Compound  Space group  Method  Result
rhombohedral RhPdCo2O6  R3  r2SCAN+U and HSE06  11 component of the elastic stiffness tensor in Voigt notation 357 GPa; 12 component of the elastic stiffness tensor in Voigt notation 165 GPa; 13 component of the elastic stiffness tensor in Voigt notation 164 GPa; 33 component of the elastic stiffness tensor in Voigt notation 287 GPa; 44 component of the elastic stiffness tensor in Voigt notation 125 GPa; 14 component of the elastic stiffness tensor in Voigt notation -13.8 GPa
tetragonal NbHfO4  I41md  PBEsol+U  11 component of the elastic stiffness tensor in Voigt notation 452 GPa; 12 component of the elastic stiffness tensor in Voigt notation 32.6 GPa; 13 component of the elastic stiffness tensor in Voigt notation 179 GPa; 33 component of the elastic stiffness tensor in Voigt notation 379 GPa; 44 component of the elastic stiffness tensor in Voigt notation 89.8 GPa; 66 component of the elastic stiffness tensor in Voigt notation 39.8 GPa
monoclinic ZnCu2SiSeS3  Cm  r2SCAN  44 component of the elastic stiffness tensor in Voigt notation 50.5 GPa; 55 component of the elastic stiffness tensor in Voigt notation 48.5 GPa; 66 component of the elastic stiffness tensor in Voigt notation 23.0 GPa; 15 component of the elastic stiffness tensor in Voigt notation -0.7 GPa; 25 component of the elastic stiffness tensor in Voigt notation -0.6 GPa; 35 component of the elastic stiffness tensor in Voigt notation -0.3 GPa
rhombohedral BiCaO3  R3  r2SCAN  11 component of the elastic stiffness tensor in Voigt notation 195 GPa; 12 component of the elastic stiffness tensor in Voigt notation 105 GPa; 13 component of the elastic stiffness tensor in Voigt notation 62.9 GPa; 33 component of the elastic stiffness tensor in Voigt notation 127 GPa; 44 component of the elastic stiffness tensor in Voigt notation 50.3 GPa; 14 component of the elastic stiffness tensor in Voigt notation 0.6 GPa
monoclinic Fe2CaSi4O12  C2  r2SCAN+U and HSE06  44 component of the elastic stiffness tensor in Voigt notation 65.5 GPa; 55 component of the elastic stiffness tensor in Voigt notation 56.8 GPa; 66 component of the elastic stiffness tensor in Voigt notation 73.8 GPa; 15 component of the elastic stiffness tensor in Voigt notation 15.5 GPa; 25 component of the elastic stiffness tensor in Voigt notation 10.4 GPa; 35 component of the elastic stiffness tensor in Voigt notation 8.4 GPa
monoclinic Fe3MnTe4  Cm  r2SCAN+U and HSE06  46 component of the elastic stiffness tensor in Voigt notation 0.0 GPa
monoclinic SnZnSbP  Cc  r2SCAN+rVV10 and r2SCAN  44 component of the elastic stiffness tensor in Voigt notation 45.3 GPa; 55 component of the elastic stiffness tensor in Voigt notation 45.4 GPa; 66 component of the elastic stiffness tensor in Voigt notation 23.2 GPa; 15 component of the elastic stiffness tensor in Voigt notation 0.1 GPa; 25 component of the elastic stiffness tensor in Voigt notation 0.1 GPa; 35 component of the elastic stiffness tensor in Voigt notation 0.0 GPa
AlBS3  Cmc21  r2SCAN+rVV10 and r2SCAN  44 component of the elastic stiffness tensor in Voigt notation 8.0 GPa; 55 component of the elastic stiffness tensor in Voigt notation 68.1 GPa; 66 component of the elastic stiffness tensor in Voigt notation 16.4 GPa